| crystal | case | theory | remark | result |
|---|---|---|---|---|
| α-cristobalite SiO2(101) with a single-silanol surface concentration of 4.9 × 10¹⁴ cm⁻² | reaction Ta-O-H* + SiCl4 → Ta-O-SiCl3* + HCl (next cycle's ligand exchange; following O-H* + TaCl5 → O-TaCl4* + HCl and then O-TaCl4* + H2O → O-TaCl3(OH)* + HCl and then O-TaCl3(OH)* + H2O → O-TaCl2(OH)2* + HCl and then O-TaCl2(OH)2* + H2O → O-TaCl(OH)3* + HCl and then O-TaCl(OH)3* + H2O → O-Ta(OH)4* + HCl; the grafted Ta is bonded to one O and one OH of the surface), calculated in a cell of 1.63 square nanometers | transition-state theory on rev-vdW-DF2//r2SCAN+rVV10 | r2SCAN+rVV10 missed its lab check on barriers | log_10 r for barrier crossing from the gas phase (r in s⁻¹ per unoccupied site, p = 1 Torr, T = 100 °C) -0.2; log_10 r for barrier crossing from the gas phase (r in s⁻¹ per unoccupied site, p = 1 Torr, T = 200 °C) 0.1; log_10 r for barrier crossing from the gas phase (r in s⁻¹ per unoccupied site, p = 1 Torr, T = 300 °C) 0.3; log_10 r for barrier crossing from the gas phase (r in s⁻¹ per unoccupied site, p = 1 Torr, T = 400 °C) 0.5; base-10 logarithm of the forward reaction rate constant (s⁻¹) from the adsorbed complex at 100 °C 6.3; base-10 logarithm of the forward reaction rate constant (s⁻¹) from the adsorbed complex at 200 °C 7.9 |
| Cl-covered Ge(110) | reaction GeCl2(g) + Cl* → GeCl3* (insertion in a surface bond) at a surface Ge atom, 1.36 nm² cell | transition-state theory on r2SCAN+rVV10 | not checked against measurements; includes the strain of a crowded layer | lg(r/s⁻¹) per free surface site, gas → TS, 1 Torr, 300 °C -5.8; lg(r/s⁻¹) per free surface site, gas → TS, 1 Torr, 400 °C -4.8; lg(r/s⁻¹) per free surface site, gas → TS, 1 Torr, 500 °C -4.1; log10 of the surface reaction rate constant in s⁻¹, starting from the adsorbed state, at 300 °C 1.6; log10 of the surface reaction rate constant in s⁻¹, starting from the adsorbed state, at 400 °C 3.1; log10 of the surface reaction rate constant in s⁻¹, starting from the adsorbed state, at 500 °C 4.1 |
| chlorinated α-Al2O3(0001) with 5.1 terminal Cl and 5.1 bridging OH per nm² | reaction O-H* + SiCl4 → O-SiCl3* + HCl (first ligand exchange), calculated in a cell of 1.37 square nanometers | transition-state theory on rev-vdW-DF2//r2SCAN+rVV10 | r2SCAN+rVV10 missed its lab check on barriers | log_10 r for barrier crossing from the gas phase (r in s⁻¹ per unoccupied site, p = 1 Torr, T = 100 °C) -35.4; log_10 r for barrier crossing from the gas phase (r in s⁻¹ per unoccupied site, p = 1 Torr, T = 200 °C) -27.8; log_10 r for barrier crossing from the gas phase (r in s⁻¹ per unoccupied site, p = 1 Torr, T = 300 °C) -22.8; log_10 r for barrier crossing from the gas phase (r in s⁻¹ per unoccupied site, p = 1 Torr, T = 400 °C) -19.3; base-10 logarithm of the forward reaction rate constant (s⁻¹) from the adsorbed complex at 100 °C -26.9; base-10 logarithm of the forward reaction rate constant (s⁻¹) from the adsorbed complex at 200 °C -18.9 |
| HfF4(100) | ligand transfer F* + SiI4 → I* + SiFI3, which hands I to a top Hf atom (originally bonded to 6 F), simulation cell with a 1.52 nm² cross-section parallel to the surface | transition-state theory on rev-vdW-DF2//r2SCAN+rVV10 | r2SCAN+rVV10 missed its lab check on barriers | log10 of the pseudo-first-order rate constant in s⁻¹ per free site, from the gas at 1 Torr and 150 °C -7.8; log10 of the pseudo-first-order rate constant in s⁻¹ per free site, from the gas at 1 Torr and 250 °C -6.5; log10 of the pseudo-first-order rate constant in s⁻¹ per free site, from the gas at 1 Torr and 350 °C -5.6; log10 of the surface reaction rate constant in s⁻¹ at 150 °C, from the adsorbed state 0.2; log10 of the surface reaction rate constant in s⁻¹ at 250 °C, from the adsorbed state 2.4; log10 of the surface reaction rate constant in s⁻¹ at 350 °C, from the adsorbed state 3.9 |
| Si0.5Ge0.5(100)-(2×1), with one H on each dimer atom | etch step (*Ge)2(*SiH)Ge• + CCl4(g) → (*Ge)2(*SiH)GeCl + CCl3(g) (the dangling bond taking Cl from CCl4), 1.22 nm² cell | transition-state theory on HSE06-D3(BJ)//r2SCAN+rVV10 with a ωB97M-V cluster correction | r2SCAN+rVV10 missed its lab check on barriers; one random arrangement of the alloy; semilocal DFT tends to lower or remove radicals' barriers | common logarithm of the rate in s⁻¹ per empty site for crossing the barrier from the gas at 1 Torr and 25 °C 2.9; common logarithm of the rate in s⁻¹ per empty site for crossing the barrier from the gas at 1 Torr and 250 °C 2.7; common logarithm of the rate in s⁻¹ per empty site for crossing the barrier from the gas at 1 Torr and 600 °C 2.7; log10 k (k in s⁻¹, reaction from the adsorbed state, 25 °C) 9.3; log10 k (k in s⁻¹, reaction from the adsorbed state, 250 °C) 10.8; log10 k (k in s⁻¹, reaction from the adsorbed state, 600 °C) 11.6 |
| Si(111):Cl (1 Cl per top Si) | etch step (*Si)3SiCl + NH3(g) → (*Si)3Si(NH2) + HCl(g) (NH3 replacing Cl), computational cell spanning 1.15 nm² in the surface plane | transition-state theory on HSE06-D3(BJ)//r2SCAN+rVV10 with a ωB97M-V cluster correction | r2SCAN+rVV10 missed its lab check on barriers | common logarithm of the rate in s⁻¹ per empty site for crossing the barrier from the gas at 1 Torr and 25 °C -14.7; common logarithm of the rate in s⁻¹ per empty site for crossing the barrier from the gas at 1 Torr and 250 °C -7.8; common logarithm of the rate in s⁻¹ per empty site for crossing the barrier from the gas at 1 Torr and 600 °C -4.1; log10 k (k in s⁻¹, reaction from the adsorbed state, 25 °C) -8.1 |